Simulation summary

HSE06-D3(BJ) on r2SCAN+rVV10 geometries predicts that a HfSSe (S-Hf-Se from the bottom) on HfS2 bilayer in AbC CbA stacking (stacking notation starts at the bottom, capitals mark anions, common in-plane lattice imposed on the layers) (remark: not checked against measurements; sensitive to the layer spacing, which this method didn't relax) has an energy difference relative to the AbC AcB stacking configuration of 97.41 meV per unit cell. DFT-LDA predicts that a heterobilayer of ZrSSe over PtSe2, stacked AbC BaC, with atomic planes Se, Zr, S from the bottom up in the upper layer (stacking notation starts at the bottom, capitals mark anions, common in-plane lattice imposed on the layers) (remark: not checked against measurements) has an energy difference relative to the AbC AcB stacking configuration of -24.13 meV per unit cell, an interlayer distance between facing atomic planes of 2.831 Å, an out-of-plane potential difference (top minus bottom, in vacuum) of 8.4 mV, a wavenumber of the rigid-layer shear mode of 18.8 cm⁻¹ and an interlayer breathing mode frequency in the rigid-layer approximation of 36.2 cm⁻¹.